Crystal	System	Theory	Remark	Relative energy of the parent bulk polymorph, referenced to bulk monoclinic P21/c [meV per cation]
unsupported (011) nanosheet comprising 3 cationic layers of antipolar Pbca-HfO2	bare slab, Miller indices for a 10.0 × 5.2 × 5.0 Å cell	r²SCAN on r²SCAN+rVV10 geometries	not checked against measurements	44.1
a free-standing (110) film of 3 cation layers cut from monoclinic (P21/c) Hf0.5Zr0.5O2	Hf and Zr in alternate planes, bare	r²SCAN on r²SCAN+rVV10 geometries	not checked against measurements	0.3